Computed values

orthorhombic AuScTe3 (Cmc21) by DFT (LDA) => density of states N(E) averaged over approximately EF ± 0.2 eV 0.510 states/eV per atom
hexagonal PtZrHfN (P-6m2) by r²SCAN-L => density of states N(E) averaged over approximately EF ± 0.2 eV 0.750 states/eV per atom
rhombohedral ordered LaTe0.5S0.5 (R3m) by r²SCAN+SOC (remark: doubtful: the average over energy may be far from the value at the Fermi level itself, and can even change the other way) => density of states N(E) averaged over approximately EF ± 0.2 eV 0.184 states/eV per atom
hexagonal SnCuHf (P63mc), [1-100] axis strained uniaxially by +2% by r²SCAN+SOC => density of states N(E) averaged over approximately EF ± 0.2 eV 0.344 states/eV per atom
GeSn4C (Cm), at 3 GPa by LAK => density of states N(E) averaged over approximately EF ± 0.2 eV 0.108 states/eV per atom
rhombohedral AlPd2Y (R-3m) by HSEsol => density of states N(E) averaged over approximately EF ± 0.2 eV 0.452 states/eV per atom, mean magnitude of the group velocity on the Fermi surface 6.880 10⁵ m/s
orthorhombic ordered RhSn1.5Ge0.5 (Fmm2) by WC => density of states N(E) averaged over approximately EF ± 0.2 eV 0.416 states/eV per atom
orthorhombic Pt2W (Immm), +3% (001) biaxial strain by OFR2 => density of states N(E) averaged over approximately EF ± 0.2 eV 0.574 states/eV per atom, mean magnitude of the group velocity on the Fermi surface 5.389 10⁵ m/s, strain energy 48.31 meV atom⁻¹, avg. in-plane stress (+ = tension) 16.36 GPa
trigonal ordered Hf0.5Zr0.5SeTe (P-3m1), +1% (0001) biaxial strain, out-of-plane dimension fixed by optB88-vdW => density of states N(E) averaged over approximately EF ± 0.2 eV 0.265 states/eV per atom, strain energy 2.048 meV atom⁻¹, avg. in-plane stress (+ = tension) 1.145 GPa
rhombohedral Pd5Pt3 (R-3m) by DFT-HSE06 => density of states N(E) averaged over approximately EF ± 0.2 eV 1.397 states/eV per atom
Ti2CS (R3m) by OFR2 (remark: doubtful: the average over energy may be far from the value at the Fermi level itself, and can even change the other way) => density of states N(E) averaged over approximately EF ± 0.2 eV 0.171 states/eV per atom
orthorhombic CoScC2 (Amm2) by revTPSS => density of states N(E) averaged over approximately EF ± 0.2 eV 0.386 states/eV per atom, mean magnitude of the group velocity on the Fermi surface 2.815 10⁵ m/s
Sn4CGe3 (Amm2) by DFT-r2SCAN => density of states N(E) averaged over approximately EF ± 0.2 eV 0.225 states/eV per atom
ReB2-type RuB2, [0001] axis strained uniaxially by +1% by DFT-r2SCAN => density of states N(E) averaged over approximately EF ± 0.2 eV 0.345 states/eV per atom, strain energy 2.100 meV atom⁻¹, longitudinal stress in uniaxial tension (+) or compression (−) 7.654 GPa
V2Sn (I4/mmm), at 3 GPa by DFT-HSE06 => density of states N(E) averaged over approximately EF ± 0.2 eV 0.452 states/eV per atom, mean magnitude of the group velocity on the Fermi surface 4.472 10⁵ m/s
hexagonal ScS (P63/mmc) by OFR2 => density of states N(E) averaged over approximately EF ± 0.2 eV 0.567 states/eV per atom, mean magnitude of the group velocity on the Fermi surface 4.160 10⁵ m/s